Formula & System & Theory & Remark & Result \\
\hline
amorphous MoO3 with 4.1 OH per nm² (a model of molybdenum's native oxide) & reaction Hf(MeCp)2Me2 → Hf(MeCp)2Me* + Me* (Hf(MeCp)2Me2 = dimethylbis(methylcyclopentadienyl)hafnium), 1.46 nm² cell & ωB97M-V//r2SCAN+rVV10 & not checked against measurements; one patch of a glass that a learned potential made & E(adsorbed products) − E(separated reactants) -1.82 eV \\
clean TiN(100) & MoOCl4 adsorbed on a full inhibitor layer of 3-hexyne (bound by hexyne → C6H9* + ½ H2; 2.8 per nm²), less one molecule per cell,, surface cell area 1.78 nm² & transition-state theory on r2SCAN+rVV10 & not checked against measurements; its electronic state is in doubt; with estimated vibrations & molecular desorption activation energy from the local Arrhenius slope at 400 °C 5.35 eV; log10 A (s⁻¹), molecular desorption, 400 °C 18.9; log10 of the rate coefficient for molecular desorption in s⁻¹ at 250 °C -32.7; log10 of the rate coefficient for molecular desorption in s⁻¹ at 400 °C -21.2; log10 of the rate coefficient for molecular desorption in s⁻¹ at 550 °C -13.9 \\
clean tungsten (110) surface & reaction Zr(NMe2)4 → C8H23N4Zr* + H* (by C-H scission; Zr(NMe2)4 = tetrakis(dimethylamido)zirconium) at a full inhibitor layer of aniline (bound by aniline → C6H6N* + ½ H2; 2.7 per nm²), surface cell area 1.48 nm² & r2SCAN+rVV10 & not checked against measurements; a product has no bond to the surface, and might desorb & E(adsorbed products) − E(separated reactants) -0.36 eV \\
Mo(110), with half a layer of O in threefold hollows (2×1) & reaction Ru(EtCp)2 → C14H17Ru* + H* (by C-H scission, on the surface's metal atoms; Ru(EtCp)2 = bis(ethylcyclopentadienyl)ruthenium) at a full inhibitor layer of (dimethylamino)trimethylsilane (bound by SiMe3(NMe2) → SiC3H9* + C2H6N*; 1.1 per nm²), 1.82 nm² cell, gas at 10 Pa & transition-state theory on rev-vdW-DF2//r2SCAN+rVV10 & not checked against measurements; an unconfirmed saddle; the inhibitors move aside, over an unknown barrier; with estimated vibrations & Arrhenius activation energy at 250 °C, relative to the adsorbed state 1.23 eV; log10 k$_{fwd}$ (k$_{fwd}$ in s⁻¹, adsorbed reactant) at 250 °C 1.6; log10(k_−1/s⁻¹) for the reverse step at 250 °C 10.3; log10 of the probability of reaction per gas-surface collision at 250 °C -10.1 \\
a-HfO$_{2}$ with a surface OH coverage of 6.7 per nm² & tetrakis(ethylmethylamido)hafnium adsorbed, surface cell area 1.19 nm² & transition-state theory on HSE06-D3(BJ)//r2SCAN+rVV10 & not checked against measurements; crowded by its periodic images; includes a rearrangement of the surface; one patch of a glass that a learned potential made & molecular desorption activation energy from the local Arrhenius slope at 250 °C 2.15 eV; log10 of the rate coefficient for molecular desorption in s⁻¹ at 150 °C -2.3; log10 of the rate coefficient for molecular desorption in s⁻¹ at 250 °C 2.6; log10 of the rate coefficient for molecular desorption in s⁻¹ at 350 °C 5.9; log10 of the rate coefficient for molecular desorption in s⁻¹ at 450 °C 8.3 \\
O-precovered Ru(0001) (θ = 0.25 ML, hcp hollows, 2×2 structure) & MoCl5 adsorbed on a full inhibitor layer of aniline (bound by aniline → C6H6N* + ½ H2; 4.0 per nm²), 1.76 nm² supercell, gas pressure 10 Pa & transition-state theory on rev-vdW-DF2//r2SCAN+rVV10 & not checked against measurements; each molecule is taken to wait as the bound ion; the adsorbed precursor is ionized, so this holds only at about one per cell; with estimated vibrations & base-10 logarithm of the equilibrium fractional coverage of the intact adsorbate at 400 °C, without reactions -4.2 \\
a-SiO$_{2}$ with a surface OH coverage of 4.1 per nm² & MoO2Cl2 adsorbed on a full inhibitor layer of (dimethylamino)dimethyl(3,3,3-trifluoropropyl)silane (bound by SiMe2(C2H4CF3)(NMe2) + H* → SiC5H10F3* + C2H7N; 2.1 per nm²), less one molecule per cell,, surface cell area 1.45 nm² & transition-state theory on r2SCAN+rVV10 & not checked against measurements; one patch of a glass that a learned potential made; the slab has a lower form; with estimated vibrations & molecular desorption activation energy from the local Arrhenius slope at 400 °C 0.77 eV; log10 A (s⁻¹), molecular desorption, 400 °C 18.9; log10 of the rate coefficient for molecular desorption in s⁻¹ at 250 °C 11.4; log10 of the rate coefficient for molecular desorption in s⁻¹ at 400 °C 13.1 \\
disordered RuO2 layer on Ru(0001), with 3.8 OH per nm² (a model of ruthenium's native oxide) versus methylated amorphous SiO2 (a model of SiOCH), with 2.8 Si-CH3 and 1.4 OH per nm² & initial uptake of bis(ethylcyclopentadienyl)ruthenium with no inhibitor, precursor partial pressure 10 Pa & transition-state theory on r2SCAN+rVV10 (no better than guessing on published processes) & this method missed its lab check on sticking probabilities; first steps on ideal surfaces, not a film's selectivity; one patch of a glass that a learned potential made; the slab may have a lower form; this approach missed its lab check on selectivity; uptake on SiOCH may be too high; uptake on oxidised Ru is rough & log₁₀ of the uptake-rate ratio of oxidized Ru to SiOCH at 250 °C 17.6 \\
a-TiO$_{2}$ with a surface OH coverage of 4.1 per nm² & TiCl4 adsorbed on a full inhibitor layer of (dimethylamino)trimethylsilane (bound by SiMe3(NMe2) + H* → SiC3H9* + C2H7N; 3.4 per nm²), surface cell area 1.46 nm² & transition-state theory on ωB97M-V//r2SCAN+rVV10 & not checked against measurements; one patch of a glass that a learned potential made; with estimated vibrations & molecular desorption activation energy from the local Arrhenius slope at 250 °C 1.25 eV; log10 of the rate coefficient for molecular desorption in s⁻¹ at 150 °C 3.4; log10 of the rate coefficient for molecular desorption in s⁻¹ at 250 °C 6.3; log10 of the rate coefficient for molecular desorption in s⁻¹ at 350 °C 8.2 \\
amorphous Al$_{2}$O$_{3}$ with 7.2 OH per nm² after the reaction O-H* + Ru(C$_{6}$H$_{6}$)(chd) → O-Ru(C$_{6}$H$_{6}$)(chd·H)* & reaction Ru(C6H6)(chd·H)* + H2 → RuH(C6H6)* + chd·H2, 1.11 nm² supercell, gas pressure 10 Pa & transition-state theory on r2SCAN+rVV10 & not checked against measurements; a higher saddle may lie on the way; a lower path may exist; one patch of a glass that a learned potential made; the slab has a lower form & lg(r$_{net}$ / s⁻¹) per site, competing pathways excluded, T = 150 °C -9.8; lg(r$_{net}$ / s⁻¹) per site, competing pathways excluded, T = 250 °C -6.4; lg(r$_{net}$ / s⁻¹) per site, competing pathways excluded, T = 350 °C -4.2; lg(r$_{net}$ / s⁻¹) per site, competing pathways excluded, T = 450 °C -2.6 \\
clean copper (111) surface & triisobutylaluminium adsorbed on a full inhibitor layer of aniline (bound by aniline → C6H6N* + ½ H2; 5.4 per nm²), surface cell area 1.48 nm² & r2SCAN+rVV10 & - & shortest Al–H distance between the molecule and an inhibitor (Al in the molecule, H in the inhibitor) 2.86 angstrom; Al height of the precursor above the pristine layer's top heavy atom 3.1 angstrom; Bader net charge of the adsorbate 0.00 e \\
β-Si3N4(0001) with 6.0 OH and 6.0 NH per nm², carrying the product of O-H* + RuCpEt(CO)2 → O-Ru(C5H5)(CO)2* + C2H6 & reaction Ru(C5H5)(CO)2* + H2 → RuH(CO)2* + CpH, 1.50 nm² supercell, gas pressure 10 Pa & transition-state theory on r2SCAN+rVV10 & not checked against measurements; a lower path may exist; the slab has a lower form; with estimated vibrations & log10 of the prefactor of the reaction from the adsorbed state in s⁻¹ at 250 °C 11.4; log10 k$_{fwd}$ (k$_{fwd}$ in s⁻¹, adsorbed reactant) at 250 °C -6.0 \\